First-principles data

## O-deficient, Mn-doped monoclinic Hf0.5Zr0.5O2 (P21/c), 6.25% of cation sites holding Mn and 3.12% of O sites empty for charge neutrality, stress-free, Hf15Zr15Mn2O62 SQS supercell, one configuration
DFT (LDA) results
remark: not checked against measurements
theoretical electronic band gap (counting any defect levels): 1.1 eV

## anatase TiO2, (001) film at -1% biaxial strain, space group I41/amd
DFT (LDA) results
remark: not checked against measurements
theoretical electronic band gap: 2.2 eV